DFT results

DFT-r2SCAN gives rhombohedral CaLu₄Hf₃N₈ (R-3m) an average volume per atom of 13 A^3/atom.
DFT-r2SCAN gives an orthorhombic Be₃AlPSe₃(142) slab (Pmn2₁) a surface formation energy of 0.7 J/m^2.